Calculated properties

Within PBEsol, C substituting for As (site 8 of 8) in Sc3B5As8 (Pm) (1 in 16) is found to have a substitutional energy of 2.0 eV.

Within PBE, a film, in (0001) orientation, of niobium disilicide (NbSi2) (roughly 9 Å in thickness, outermost Nb sites occupied by Ti) is found to have a near-Fermi-level density of states (DOS, window half-width ≈ 0.2 eV) of 0.736 states/eV per atom.